Task: estimate the SevenNet-0 (machine-learned potential) result for the scandium aluminum oxide ScAlO₃ in R3c (+3% biaxial strain parallel to (0001)).
Answer: energy relative to the unstrained cell 23.08 meV/atom and mean in-plane stress, positive in tension 12.03 GPa

Task: estimate the AM05 result for SiGe in Pmma (-3% biaxial strain in the (010) plane, other dimensions held).
Answer: energy relative to the unstrained cell 25.81 meV/atom and mean in-plane stress, positive in tension -6.754 GPa